{"formula": "the reaction Si(CH3)3(N(C(CH3)(NCH3))(CH3))* → Si(CH3)2(N(C(CH3)(NCH3))(CH3))* + CH3* on Ni(111)", "xc": "optB88-vdW//rev-vdW-DF2", "remark": "the same calculation in rev-vdW-DF2 missed its lab check", "activation energy from the adsorbed reactant [eV]": 0.91, "transition-state energy relative to the gas-phase reactant [eV]": -0.64}
{"formula": "silicon", "case": "(As_Si–As_Si) defect complex, net spin moment: 1 μB for charge +1, 0 μB for charge 0", "xc": "HISS + one-dimensional multiphonon theory with HSE06 coupling", "remark": "it has rearranged away from the named sites; the pair isn't bound at some charges; one vibration describes it poorly; such values missed their lab check badly, and real capture can be far faster", "direct MPE hole capture cross section at 300 K (initial charge 0) [cm²]": 2.2e-16}
{"formula": "amorphous InZnO_x (In/Zn = 2/1)", "case": "O atom (bonded to 2 In and 2 Zn; 3.15 Å from the defect) at an O vacancy (charge 0; the missing O was bonded to 3 In; nearest metals In at 1.3 Å, In at 1.7 Å, In at 3.4 Å, Zn at 3.5 Å and In at 3.5 Å)", "xc": "r2SCAN", "remark": "such values missed their lab check; a learned potential made the glass; the structure isn't a minimum in HSE06; it may ionize in a larger cell; includes a lasting rearrangement of the glass", "¹⁷O quadrupole coupling constant (C_Q) [MHz]": 2.28, "electric field gradient asymmetry parameter": 0.79}
{"formula": "SrTiO3 (amorphous)", "case": "reaction Sr-O + H2 → Sr-H + H-O of one molecule with one Sr-O bond, a single bond of length 2.55 Å selected for low TS energy, target Sr bound to 8 O, departing O bound to 2 Ti plus 2 Sr at 99°, 118° and 155° from the bond", "xc": "r2SCAN on r2SCAN+rVV10 geometries", "remark": "the same calculation in r2SCAN+rVV10 missed its lab check on reaction energies; a learned potential made the glass; other bonds change too; the search is unsure in glasses with a metal; reducing the cations instead may be far more favourable; the attacked bond doesn't fully break", "energy of the product minus that of the free molecule plus the empty glass [eV]": 0.38}
{"formula": "the second transition state in the aqueous cleavage of the Si-O bond of Si(OH)3-OH by water (helped by acetic acid)", "case": "3 further explicit waters, etchant at 1 mol/L, associative path; at this point: Si-O breaks", "xc": "ωB97M-V/SMD//B3LYP-D4", "WBI of the Si–O bond to the leaving group": 0.21, "central Si atomic charge (IAO) [e]": 1.91, "q_IAO(leaving O) [e]": -0.75}
{"formula": "reaction HI* → H* + I* on Ru(0001) precovered with 3.1 Me-amd per nm²", "case": "1.59 nm² cell, Me-amd: N,N'-dimethylacetamidinate", "xc": "rev-vdW-DF2", "remark": "the saddle is mainly another motion than the bond's breaking", "TS I···H distance (bond cleavage) [angstrom]": 1.77, "magnitude of the imaginary vibrational wavenumber at the saddle point, slab kept rigid [cm^-1]": 621, "total net Bader charge of the adsorbed species in the TS geometry [e]": -0.02, "zero-point energy contribution to the forward activation barrier [eV]": -0.05}
{"formula": "monoclinic hafnium oxide", "sg": "P21/c", "case": "(H_i–In_Hf) defect complex, total magnetization (μB): 1 for q = -1, 0 for q = -2, metastable minimum for q = -2", "xc": "HSE06", "remark": "one charge is never the lowest (negative U); a lower electronic state was found; the pair isn't bound at some charges; one charge would lose its carrier to a band; the host also self-traps holes; such energies were too low in their lab check", "classical (Franck-Condon) emission energy for radiative hole capture at charge -2 [eV]": 4.98}
{"formula": "amorphous InGaZnO_x (In/Ga/Zn molar ratio 4/1/1)", "case": "O atom (bonded to 3 In and 1 Zn at 1.98 to 2.37 Å), pristine structure from quench run 5", "xc": "HSE06 on r2SCAN geometries", "remark": "such values missed their lab check; a learned potential made the glass", "¹⁷O quadrupole coupling constant (C_Q) [MHz]": 1.56}
{"formula": "gas-phase dissociation LaCl2(OtBu)⁻ → LaCl2 + OtBu⁻", "xc": "ωB97M-V//ωB97X-D3(BJ)", "remark": "not checked against measurements", "ΔE_diss(0 K) [eV]": 4.32}
{"formula": "surface reaction Si2Cl6(ad) → SiCl2SiCl3(ad) + Cl(ad) on the Si termination of C54-TiSi2(111) in the presence of 8.8 preadsorbed Br atoms per nm²", "case": "1.36 nm² surface supercell", "xc": "harmonic transition-state theory on optB88-vdW//rev-vdW-DF2", "remark": "the same calculation in rev-vdW-DF2 missed its lab check on clean surfaces' barriers; the layer has a lower arrangement that the search missed; the barrier may be too high, as the path starts above the reactants' lowest state; the surface itself rearranges; counts from the reactant's rearranged layer; the top may be too high, as its layer is in a higher form than the reactant's; the search may have missed a lower arrangement of the layer; may include a further rebuilding of the surface; the layer is metastable; the barrier may be too low, as DFT didn't follow the whole path; may be too fast, as any rise to the separated fragments isn't counted", "log₁₀ of the reaction probability per gas-surface collision at 300 °C, without blocking by the layer": -26.8}
{"formula": "dissociation of adsorbed Mo(N(CH3)2)4 into adsorbed Mo(N(CH3)2)3 and adsorbed N(CH3)2 on Mo(110) carrying 14.3 Al atoms per nm²", "case": "1.75 nm² surface supercell", "xc": "RPBE//rev-vdW-DF2", "remark": "the path may rise further; only an estimate, as no saddle converged", "activation energy from the adsorbed reactant [eV]": 1.16, "transition-state energy relative to the gas-phase reactant [eV]": 0.97}
{"formula": "gaseous SeCl(OSiMe3)⁺", "case": "doublet, cation of: chloro(trimethylsiloxo)selenium", "xc": "ωB97X-D3(BJ)", "distance between Se and Cl [angstrom]": 2.091, "distance between Se and O [angstrom]": 1.656, "angle Cl-Se-O [deg]": 106}
{"formula": "reaction CuI* + Al* → AlI* + Cu* on Cu(111)", "xc": "RPBE//rev-vdW-DF2", "remark": "the saddle is only one stage's, and another may be higher; a lower minimum lies just before the saddle; DFT didn't follow the whole path; the top lies below the separated reactants or products", "E_TS − E_IS, with the reactants adsorbed separately as the initial state [eV]": -0.42}
{"formula": "reaction AlH2(N(CH3)3)* → AlH2* + N(CH3)3* on Al/Cu-terminated θ-CuAl2(101)", "xc": "optB88-vdW//rev-vdW-DF2", "remark": "the same calculation in rev-vdW-DF2 missed its lab check", "activation energy from the adsorbed reactant [eV]": 0.66}
{"formula": "amorphous GaZnO_x (Ga/Zn = 1/2)", "case": "Zn atom (bonded to 4 O at 1.92 to 2.10 Å) (the higher in coupling of 2 such), pristine structure from quench run 6", "xc": "r2SCAN", "remark": "such values missed their lab check; a learned potential made the glass", "⁶⁷Zn quadrupolar coupling constant C_Q [MHz]": 18.7, "electric field gradient asymmetry parameter": 0.76}
{"formula": "alpha-alumina", "sg": "R-3c", "case": "(Cu_i–N_O) defect complex, charge -1, spin 1/2, about C1 symmetry, nucleus: Cu with 1 N at 1.93 Å, 3 O at 2.01 to 2.29 Å and 2 Al at 2.12 to 2.25 Å, part of the defect, 2.12 Å from the atom with the most spin", "xc": "DD-PBE0 on HSE06 geometries", "remark": "not checked against measurements; this charge is never the stable one", "C_Q(⁶³Cu) [MHz]": 57.8}
{"formula": "AlF2 adsorbed on Rh(100)", "xc": "RPBE//rev-vdW-DF2", "remark": "the same calculation in rev-vdW-DF2 missed its lab check", "formation energy referenced to solid Al and gas-phase HF and H2 [eV]": -3.56}
{"formula": "thermal ALD of Ir on Ir(111) from Ir(CH2CHCH2)3, then O3", "case": "doses: 10 Pa for 2 s then 100 Pa for 10 s, with 5 s purges", "xc": "a mean-field microkinetic model on rev-vdW-DF2 (worse than guessing on published processes)", "remark": "this model missed its lab check; the precursor already loosens a ligand as it lands; the model has no sink for the precursor's carbon, so any that stays limits growth; saturation is unsure, as dense layers rebuild the surface; self-limited growth", "net Ir atom uptake per ALD cycle at 200 °C [atoms/nm²]": 2.0}
{"formula": "HfZrO4", "sg": "Pc", "case": "La on Hf's site next to W on Hf's site, polar orthorhombic phase, Hf and Zr in alternate (001) planes, charge -2, spin 3/2, about C1 symmetry, nucleus: La with 8 O at 2.23 to 3.00 Å, part of the defect, 3.44 Å from the atom with the most spin", "xc": "PBEsol on HSE06 geometries", "integrated spin magnetization in the atom's Voronoi volume [electrons]": 0.012}
{"formula": "ScAl", "sg": "Pm-3m", "case": "freestanding [100]-oriented nanowire, 1.08 nm in diameter,, 16 atoms per unit cell, composition Al8Sc8", "xc": "r2SCAN", "remark": "magnetic here, unlike the bulk, perhaps spuriously; functionals differ widely on its moments; its moments gain little, and may vanish with more k-points", "highest atom-resolved magnetic moment [μB]": 0.11, "lowest signed atom-resolved magnetic moment (positive along the largest moment) [μB]": -0.11, "net magnetic moment per 16-atom cell (sum of atomic moments) [μB]": 0.00}
{"formula": "α-gallium oxide", "case": "As_O, net charge +5, off-centre As in the optimised geometry, akin to an interstitial with an adjacent vacancy", "xc": "PBEsol", "shortest As–Ga distance among the neighbors of As and of its initial site [angstrom]": 2.88, "As–Ga stretching force constant for the nearest Ga among the neighbors of As and of its initial site [eV/Å²]": 4.6, "d(As–Ga) for the 2nd–3rd closest Ga neighboring As or its starting site [angstrom]": 2.92, "As–Ga stretching force constant for the 2nd to 3rd nearest Ga atoms among the neighbors of As and of its initial site [eV/Å²]": 2.1, "4th shortest As···Ga contact distance among Ga atoms adjacent to As or to its initial position [angstrom]": 3.14, "As–Ga bond-stretching force constant (4th closest Ga atom among the neighbours of As and of its original site) [eV/Å²]": 2.6}
{"formula": "zinc oxide", "case": "(H_i–N_O) defect complex, total magnetization (μB): 1 for q = +1, 0 for q = 0, metastable minimum for q = 0", "xc": "HISS", "mass-weighted atomic displacement between the relaxed +1 and 0 charge states [amu^½ Å]": 4.06, "maximum displacement of any atom between the q = +1 and q = 0 geometries [angstrom]": 0.69}
{"formula": "a bilayer of GaSe-type Ga2SSe (S-Ga-Ga-Se from the bottom) sliding from AbbA BccB to AbbA CaaC stacking", "case": "sites lettered from the bottom, anions in capitals", "xc": "LDA", "remark": "not checked against measurements; the LDA lacks long-range dispersion", "interlayer binding energy (in AbbA BccB stacking) [meV/Å²]": 8.81}
{"formula": "an O vacancy with added H near the interface of Si4O5N2 on Si(001)", "case": "0.6 Å into the amorphous Si4O5N2 from interface 1", "xc": "HSE06", "remark": "one site in one model", "integrated spin density in charge state -1 [μB]": 0.00, "d_min of the H atom (bond to Si, q = -1) [angstrom]": 1.463, "IAO charge on the hydrogen atom (q = -1) [e]": -0.17}